Computed values

Task: estimate the PET-OMAD-S (machine-learned potential) result for Sn<sub>6</sub>Se<sub>2</sub>S<sub>3</sub> (C2, #5) (remark: doubtful: the cell and its end members may not have kept one structure).
Answer: mixing enthalpy with respect to C2/m Sn<sub>6</sub>S<sub>5</sub> and C2/m Sn<sub>6</sub>Se<sub>5</sub> 7.224 meV per atom